Simulation summary

LAK on r²SCAN geometries run on amorphous InGaZnO4 (cooled at 270 K/ps), Ga atom (neighbours O at 1.83, 1.85, 1.87 and 1.93 Å; nearest metal Zn at 3.19 Å; 2.29 Å from the defect) at interstitial H (charge 0; as H on metal; nearest metals Zn at 1.8 Å, Ga at 2.3 Å, Zn at 2.4 Å, Ga at 2.5 Å and Ga at 3.3 Å) (remark: a learned potential made the glass; the structure isn't a minimum in HSE06; this form is never the stable one in HSE06) finished: local s spin magnetization inside the PAW sphere = -0.004 electrons, n_p↑ − n_p↓ within the atomic PAW sphere = -0.006 electrons, spin-up minus spin-down d occupation in the atom's PAW sphere = 0.000 electrons